Simulation summary

Within DFT-r2SCAN, monoclinic Y$_{4}$SiPTeSe (space group P2/m, No. 10) is found to have a ρ of 5.064 g/cm³, a mean nearest-neighbor separation of 2.876 angstrom, a lattice parameter a of 7.161 angstrom, a b-axis length of 4.129 angstrom, a cell length c of 7.290 angstrom and a β (conventional cell) of 109.1 °.

Cl substituting for F in K2PdF4 (space group P4/mmm) (1 in 16) was studied in DFT-HSE06, where its lattice parameter a equals 6.235 angstrom, its cell length c equals 3.563 angstrom, its mean distance between the dopant and the closest atom equals 2.269 angstrom and its change in cell volume per atom equals 3.447 %.

Within DFT-HSE06, the monoclinic La$_{2}$Ni$_{3}$Si$_{2}$(100) surface (space group C2/m, No. 12) (9.5 Å film) is found to have a work function φ of 2.35 eV.

The (100) surface plane of stishovite (silica) (space group P4$_{2}$/mnm, No. 136) (10.5 Å film) was studied in revTPSS, where its ionisation energy equals 8.59 eV. In experiments on SiO2 (amorphous), the ionisation energy is 9.4 eV.

tetragonal LuPb$_{2}$ (space group I4/mmm, No. 139) was studied in r2SCAN+rVV10+SOC, where its electronic DOS in a window of about ±0.2 eV centered on the Fermi energy equals 0.828 states/eV per atom and its average Fermi velocity equals 5.929 10⁵ m/s.

A neutral Na vacancy (site 2 of 2) in Na3Sr2CaSb2Bi (space group Amm2) (36-atom cell) was studied in DFT-HSE06 (remark: doubtful), where its total magnetic moment per cell equals 0.001 μB and its maximum atom-resolved spin moment equals 0.121 μB.

Si7C5Ge2 (space group I-4m2) was studied in PET-OMAD-S (machine-learned potential), where its Hill shear modulus equals 89.51 GPa, its polycrystalline Young's modulus (Hill) equals 225.9 GPa, its elastic stiffness c11 equals 254.7 GPa, its elastic stiffness c12 equals 84.61 GPa, its elastic stiffness c13 equals 120.3 GPa and its elastic stiffness c33 equals 267.9 GPa.

Within rVV10, AsSeCl (space group P63mc) is found to have a ΔE$_{f}$ of -0.48 eV atom⁻¹.

Within PBEsol+DMFT, O-site C (6-fold site) in orthorhombic SrCu$_{2}$O$_{3}$ (space group Cmmm, No. 65) (16.7% C) is found to have a largest lasting magnetic moment of any d shell in the paramagnetic regime of 0.495 μB and a max. instantaneous d moment of 0.905 μB.

Within DFT-r2SCAN, Al-site Nb in D0c Pt$_{3}$Al (25% Nb) (remark: doubtful: the cell's symmetry or starting geometry may have kept it from a lower structure) is found to have a lattice parameter a of 5.535 angstrom, a cell length c of 7.815 angstrom, an average nearest-neighbor distance at the 12-coordinate dopant site of 2.762 angstrom and a change in cell volume per atom of 1.447 %.

Within DFT-r2SCAN, In-site Mg (site 3 of 4) in rhombohedral In$_{4}$Ga$_{2}$AlP$_{7}$ (space group R3m, No. 160) (1 in 12) is found to have a lattice parameter a of 4.020 angstrom, a cell length c of 69.87 angstrom, an average nearest-neighbor distance at the 4-coordinate dopant site of 2.489 angstrom and a change in cell volume per atom of -0.383 %.

W substituting for Ti in TiNb2TaC4 (space group P4/mmm) (25% W) was studied in r2SCAN+SOC, where its electronic DOS in a window of about ±0.4 eV centered on the Fermi energy equals 0.336 states/eV per atom.

Ti-site Pb in C54-titanium disilicide (1 in 12) was studied in DFT-PBEsol, where its electronic DOS in a window of about ±0.4 eV centered on the Fermi energy equals 0.396 states/eV per atom.

The (100) surface of Sr2BeP2 (space group Cmc21) (3.9 Å film) was studied in HSEsol+SOC, where its E$_{vac}$ − E$_{CBM}$ equals 2.47 eV.

Within DFT-PBEsol, tetragonal ordered IrIn$_{0.2}$Ga$_{0.8}$ (space group P4/mmm, No. 123) is found to have a ΔE$_{f}$ of -0.34 eV atom⁻¹.

tetragonal Au$_{2}$Cu (space group I4/mmm, No. 139) was studied in DFT-r2SCAN, where its cell volume per atom equals 15.6 Å³/atom.

Within SOGGA, Ge substituting for N (site 3 of 3) in Y2C3N6 (space group C2/m) (1 in 18) is found to have a total magnetic moment per cell of 1 μB and a maximum atom-resolved spin moment of 0.224 μB.

Within MEAM (force field), rhombohedral PdNi$_{6}$ (space group R$\bar{3}$m, No. 166) is found to have an elastic stiffness c44 of 70.58 GPa, a ν$_{H}$ of 0.310, a polycrystalline P-wave velocity of 5.636 km/s, a polycrystalline shear wave velocity of 2.960 km/s and a Debye temperature derived from elastic moduli of 434.7 K.

Within r2SCAN+D3(BJ), triclinic ScSbSe$_{2}$Te (space group P1, No. 1) is found to have a calculated width of the largest electronic gap close to E$_{F}$ of 0.910 eV and a calculated highest occupied to lowest unoccupied eigenvalue gap of 0.910 eV.

A (0001) film of Ir2In3 (about 11 Å thick, with Ga for the outermost In) was studied in DFT-HSE06, where its work function φ equals 4.81 eV.

monoclinic CsNaMgO$_{2}$ (space group C2/c, No. 15) was studied in r2SCAN+rVV10 (remark: doubtful: it includes the strain energy of another functional's geometry), where its ΔE$_{f}$ equals -2.01 eV atom⁻¹.

A neutral P vacancy in monoclinic RbInP (space group C2/m, No. 12) (36-atom cell) was studied in DFT-HSE06, where its calculated width of the largest electronic gap close to E$_{F}$ equals 0.615 eV and its calculated highest occupied to lowest unoccupied eigenvalue gap equals 0.000 eV.

Within TM, Sn-site Ni in stannite-type copper cadmium tin selenide (1 in 4) (remark: doubtful: it includes the strain energy of another functional's geometry) is found to have a substitution energy E$_{sub}$ of 1.36 eV.

the tetragonal Cr$_{2}$As(001) surface (space group P4/nmm, No. 129) (12.4 Å film) was studied in DFT (LDA), where its work function φ equals 4.25 eV.